Calculated properties

* non-crystalline As₇Ge₇S₄₃Te₄₃: r²SCAN+rVV10 (remark: a learned potential made the glass; its conductivities tend to be high) 300 K min. thermal conductivity (Cahill-Pohl) 0.27 W/m·K, Cahill-Pohl minimum thermal conductivity at high temperature 0.27 W/m·K, longitudinal sound velocity v_l 2.32 km s⁻¹, S-wave velocity 1.25 km s⁻¹
* non-crystalline Sb₅₅Se₁₀Te₃₅: r²SCAN+rVV10 (remark: a learned potential made the glass; its conductivities tend to be high) 300 K min. thermal conductivity (Cahill-Pohl) 0.25 W/m·K, Cahill-Pohl minimum thermal conductivity at high temperature 0.26 W/m·K, longitudinal sound velocity v_l 2.31 km s⁻¹, S-wave velocity 1.25 km s⁻¹
* amorphous Al29Ta27Hf25Si19 oxide: r²SCAN+rVV10 (remark: a learned potential made the glass) 300 K min. thermal conductivity (Cahill-Pohl) 0.92 W/m·K, Cahill-Pohl minimum thermal conductivity at high temperature 1.0 W/m·K, longitudinal sound velocity v_l 4.81 km s⁻¹, S-wave velocity 2.58 km s⁻¹
* non-crystalline Zn₀.₇₉In₀.₁₃Mg₀.₀₈O₁.₀₆₅: r²SCAN+rVV10 (remark: a learned potential made the glass) 300 K min. thermal conductivity (Cahill-Pohl) 0.96 W/m·K, Cahill-Pohl minimum thermal conductivity at high temperature 1.1 W/m·K, longitudinal sound velocity v_l 5.31 km s⁻¹, S-wave velocity 2.55 km s⁻¹
* non-crystalline Ti₀.₂₃Ta₀.₂₂Te₀.₅₅O₂.₁₁: r²SCAN+rVV10 (remark: a learned potential made the glass) 300 K min. thermal conductivity (Cahill-Pohl) 0.69 W/m·K, Cahill-Pohl minimum thermal conductivity at high temperature 0.73 W/m·K, longitudinal sound velocity v_l 3.68 km s⁻¹, S-wave velocity 2.09 km s⁻¹
* non-crystalline P₉Sb₄₀Se₅₁: r²SCAN+rVV10 (remark: a learned potential made the glass; its conductivities tend to be high) 300 K min. thermal conductivity (Cahill-Pohl) 0.28 W/m·K, Cahill-Pohl minimum thermal conductivity at high temperature 0.28 W/m·K, longitudinal sound velocity v_l 2.33 km s⁻¹, S-wave velocity 1.25 km s⁻¹
* non-crystalline As₇Se₆₅Te₂₈: r²SCAN+rVV10 (remark: a learned potential made the glass; its conductivities tend to be high) 300 K min. thermal conductivity (Cahill-Pohl) 0.24 W/m·K, Cahill-Pohl minimum thermal conductivity at high temperature 0.24 W/m·K, longitudinal sound velocity v_l 2.09 km s⁻¹, S-wave velocity 1.12 km s⁻¹
* non-crystalline Sb₉Se₉₁: r²SCAN+rVV10 (remark: a learned potential made the glass; its conductivities tend to be high) 300 K min. thermal conductivity (Cahill-Pohl) 0.23 W/m·K, Cahill-Pohl minimum thermal conductivity at high temperature 0.23 W/m·K, longitudinal sound velocity v_l 2.01 km s⁻¹, S-wave velocity 1.07 km s⁻¹
* non-crystalline As₁₇Ge₄₆Se₁₃Te₂₄: r²SCAN+rVV10 (remark: a learned potential made the glass; its conductivities tend to be high) 300 K min. thermal conductivity (Cahill-Pohl) 0.36 W/m·K, Cahill-Pohl minimum thermal conductivity at high temperature 0.37 W/m·K, longitudinal sound velocity v_l 2.89 km s⁻¹, S-wave velocity 1.62 km s⁻¹
* non-crystalline Zn₀.₆₆Si₀.₂₆W₀.₀₈O₁.₄₂: r²SCAN+rVV10 (remark: a learned potential made the glass) 300 K min. thermal conductivity (Cahill-Pohl) 0.88 W/m·K, Cahill-Pohl minimum thermal conductivity at high temperature 0.97 W/m·K, longitudinal sound velocity v_l 4.70 km s⁻¹, S-wave velocity 2.44 km s⁻¹
* non-crystalline Al₀.₄Si₀.₄Ca₀.₂O₁.₆: r²SCAN+rVV10 (remark: a learned potential made the glass) 300 K min. thermal conductivity (Cahill-Pohl) 1.1 W/m·K, Cahill-Pohl minimum thermal conductivity at high temperature 1.3 W/m·K, longitudinal sound velocity v_l 6.37 km s⁻¹, S-wave velocity 3.54 km s⁻¹
* non-crystalline Ti₀.₃₈Zr₀.₂₈Y₀.₂₁Lu₀.₁₃O₁.₈₃: r²SCAN+rVV10 (remark: a learned potential made the glass) 300 K min. thermal conductivity (Cahill-Pohl) 1.1 W/m·K, Cahill-Pohl minimum thermal conductivity at high temperature 1.2 W/m·K, longitudinal sound velocity v_l 5.85 km s⁻¹, S-wave velocity 2.98 km s⁻¹
* non-crystalline Zr₀.₈Hf₀.₂O₂: r²SCAN+rVV10 (remark: a learned potential made the glass) 300 K min. thermal conductivity (Cahill-Pohl) 1.0 W/m·K, Cahill-Pohl minimum thermal conductivity at high temperature 1.2 W/m·K, longitudinal sound velocity v_l 5.60 km s⁻¹, S-wave velocity 2.92 km s⁻¹
* non-crystalline Ge₃₁Sb₁₁Te₅₈: r²SCAN+rVV10 (remark: a learned potential made the glass; its conductivities tend to be high) 300 K min. thermal conductivity (Cahill-Pohl) 0.27 W/m·K, Cahill-Pohl minimum thermal conductivity at high temperature 0.28 W/m·K, longitudinal sound velocity v_l 2.43 km s⁻¹, S-wave velocity 1.31 km s⁻¹
* non-crystalline Si–H (56 at.% Si and 44 at.% H, ρ = 1.948 g/cm³): r²SCAN+rVV10 (remark: a learned potential made the glass) 300 K min. thermal conductivity (Cahill-Pohl) 1.1 W/m·K, Cahill-Pohl minimum thermal conductivity at high temperature 1.3 W/m·K, longitudinal sound velocity v_l 6.57 km s⁻¹, S-wave velocity 3.69 km s⁻¹
* non-crystalline Ge₄₅Sb₁₈Te₃₇: r²SCAN+rVV10 (remark: a learned potential made the glass; its conductivities tend to be high) 300 K min. thermal conductivity (Cahill-Pohl) 0.33 W/m·K, Cahill-Pohl minimum thermal conductivity at high temperature 0.33 W/m·K, longitudinal sound velocity v_l 2.75 km s⁻¹, S-wave velocity 1.54 km s⁻¹
* amorphous Hf76Al24 oxynitride with 50% N: r²SCAN+rVV10 (remark: a learned potential made the glass) 300 K min. thermal conductivity (Cahill-Pohl) 0.99 W/m·K, Cahill-Pohl minimum thermal conductivity at high temperature 1.1 W/m·K, longitudinal sound velocity v_l 5.21 km s⁻¹, S-wave velocity 2.74 km s⁻¹
* amorphous Sn68In16Zn16 oxide: r²SCAN+rVV10 (remark: a learned potential made the glass) 300 K min. thermal conductivity (Cahill-Pohl) 0.94 W/m·K, Cahill-Pohl minimum thermal conductivity at high temperature 1.1 W/m·K, longitudinal sound velocity v_l 5.18 km s⁻¹, S-wave velocity 2.61 km s⁻¹
* non-crystalline Sn₁₁Te₈₉: r²SCAN+rVV10 (remark: a learned potential made the glass; its conductivities tend to be high) 300 K min. thermal conductivity (Cahill-Pohl) 0.24 W/m·K, Cahill-Pohl minimum thermal conductivity at high temperature 0.24 W/m·K, longitudinal sound velocity v_l 2.25 km s⁻¹, S-wave velocity 1.21 km s⁻¹
* non-crystalline Si–C–H (27 at.% Si, 57 at.% C and 16 at.% H, ρ = 2.452 g/cm³): r²SCAN+rVV10 (remark: a learned potential made the glass) 300 K min. thermal conductivity (Cahill-Pohl) 1.7 W/m·K, Cahill-Pohl minimum thermal conductivity at high temperature 2.6 W/m·K, longitudinal sound velocity v_l 9.79 km s⁻¹, S-wave velocity 5.69 km s⁻¹
* non-crystalline In₀.₅Si₀.₃W₀.₂O₁.₉₅: r²SCAN+rVV10 (remark: a learned potential made the glass) 300 K min. thermal conductivity (Cahill-Pohl) 0.78 W/m·K, Cahill-Pohl minimum thermal conductivity at high temperature 0.84 W/m·K, longitudinal sound velocity v_l 4.21 km s⁻¹, S-wave velocity 2.20 km s⁻¹
* non-crystalline Zn₀.₃₅In₀.₂₆Si₀.₂₆Hf₀.₁₃O₁.₅₂: r²SCAN+rVV10 (remark: a learned potential made the glass) 300 K min. thermal conductivity (Cahill-Pohl) 0.93 W/m·K, Cahill-Pohl minimum thermal conductivity at high temperature 1.0 W/m·K, longitudinal sound velocity v_l 4.92 km s⁻¹, S-wave velocity 2.56 km s⁻¹
* amorphous Al80Ca20 oxynitride with 41% N: r²SCAN+rVV10 (remark: a learned potential made the glass) 300 K min. thermal conductivity (Cahill-Pohl) 1.4 W/m·K, Cahill-Pohl minimum thermal conductivity at high temperature 1.8 W/m·K, longitudinal sound velocity v_l 8.01 km s⁻¹, S-wave velocity 4.47 km s⁻¹
* non-crystalline Ta₀.₅₂Ga₀.₂₆Bi₀.₂₂O₂.₀₂: r²SCAN+rVV10 (remark: a learned potential made the glass) 300 K min. thermal conductivity (Cahill-Pohl) 0.68 W/m·K, Cahill-Pohl minimum thermal conductivity at high temperature 0.72 W/m·K, longitudinal sound velocity v_l 3.65 km s⁻¹, S-wave velocity 1.98 km s⁻¹